A zinc-on-gold substitution in Sc4Ir2Au (R-3m) (1 in 4) was studied in r²SCAN, where its ΔE_sub equals 0.91 eV. Within GGA-PBEsol, LuVO3 perovskite (100) (5.5 Å film) is found to have an E_surf of 1.54 J/m^2. A neutral antimony self-interstitial in EuCuSb (P6_3/mmc) (24-atom cell) was studied in HSE12, where its near-E_F spin polarization equals 19.44 %, its net spin magnetization integrated over the cell equals 55.56 Bohr magnetons and its largest atomic spin magnetic moment equals 6.961 Bohr magnetons. Within r²SCAN, a (010) film of Hf3Ti2In (about 13 Å thick ({110} on the underlying tetragonal axes)) is found to have a work function of 4.05 eV. Within LDA, Rb2CdFCl3 (100) (Immm) (11.1 Å film) (remark: doubtful: it includes the strain energy of another functional's geometry) is found to have an E_surf of 0.35 J/m^2. Within HISS, PbSnSe2 (11-20) (R-3m) (10.6 Å film) (remark: doubtful: it includes the strain energy of another functional's geometry) is found to have an E_surf of 0.41 J/m^2. Within DD-r²SCANH, AlInV2O8 (C2/m) is found to have a calculated bandgap energy of 5.64 eV. Within SG4, the (100) surface of Ti5PdSb2 (I4/mcm) (10.4 Å film) is found to have a density of states within about 0.2 eV of the Fermi energy of 1.332 states/eV per atom. MnNi3 (I4/mmm) was studied in r²SCAN (remark: not the ground state; doubtful: two programs disagree under PBEsol), where its near-E_F spin polarization equals -55.36 %. Within r²SCAN, a lead-on-indium substitution (6-fold site) in Pd2In3 (P-3m1) (1 in 18) is found to have an a-axis length of 4.569 Å, a unit-cell parameter c of 5.573 Å, a mean dopant–neighbour distance over the 6 closest atoms of 2.816 Å and a change in average atomic volume of 0.922 %. Y2Se2Te (Immm) was studied in GGA-PBEsol, where its formation energy from the elements equals -1.73 eV per atom. Within OFR2, a bismuth-on-arsenic substitution in rock salt indium monoarsenide (Fm-3m) (1 in 16) (remark: doubtful: it includes the strain energy of another functional's geometry) is found to have a ΔE_sub of 0.52 eV. A neutral molybdenum vacancy defect (site 2 of 3) in Mo4NiCuAl10 (Pmmm) (32-atom cell, from the pure elements) was studied in GGA-PBEsol, where its formation energy equals 1.93 eV. Ag5Al (10-10) (P-62m) (4.3 Å film) was studied in PET-OMat-S (machine-learned potential), where its E_surf equals 0.89 J/m^2. A tin-on-bismuth substitution in Mg2ScBiO6 (R3) (1 in 4) was studied in HSE, where its calculated widest band gap in the vicinity of the Fermi level equals 3.028 eV, its calculated gap between the highest occupied and lowest unoccupied levels equals 0.191 eV, its net spin magnetization integrated over the cell equals 1 Bohr magnetons and its largest atomic spin magnetic moment equals 0.197 Bohr magnetons. Within PBEsol+D3, KNaCd2Sb2 (11-20) (P-3m1) (9.6 Å film) (remark: doubtful: it includes the strain energy of another functional's geometry) is found to have an E_surf of 0.54 J/m^2. A tin-on-tantalum substitution (site 1 of 2) in Zr2Ta2MoC5 (Cm) (1 in 6) was studied in r²SCAN+SOC (remark: doubtful: it includes the strain energy of another functional's geometry), where its ΔE_sub equals 5.62 eV. Within r²SCAN, a zirconium-on-magnesium substitution in chalcopyrite magnesium germanium diphosphide (1 in 10) is found to have a calculated widest band gap in the vicinity of the Fermi level of 0.884 eV and a calculated gap between the highest occupied and lowest unoccupied levels of 0.270 eV. In experiments on undoped MgGeP2 (sphalerite, F-43m), the band gap is 2.0 eV. Within HSE, a neutral interstitial fluorine atom in YSc3In2N6 (P3m1) (48-atom cell, from the pure elements) (remark: doubtful: it includes the strain energy of another functional's geometry) is found to have a formation energy of 0.45 eV. Within GGA-PBEsol, Ni substituting for Cr in Cr2Rh (Fd-3m) (1 in 16) is found to have a density of states within about 0.4 eV of the Fermi energy of 0.943 states/eV per atom. Ba2AuO2Br (R-3m) was studied in r²SCAN (remark: doubtful), where its hole effective mass (harmonic mean over directions) equals 4.553 m_e. HfZn3Ga3 (R-3m) was studied in OFR2, where its density of states within about 0.4 eV of the Fermi energy equals 0.280 states/eV per atom. Within GGA-PBEsol, the (010) surface of TeSO4 (Ima2) (12.3 Å film) is found to have an electron affinity (EA) of 4.45 eV. A neutral titanium self-interstitial in titanium(II) telluride (P4/nmm) (32-atom cell, Te-rich) was studied in HSE06+D3(BJ) (remark: doubtful: it includes the strain energy of another functional's geometry), where its formation energy equals 3.10 eV.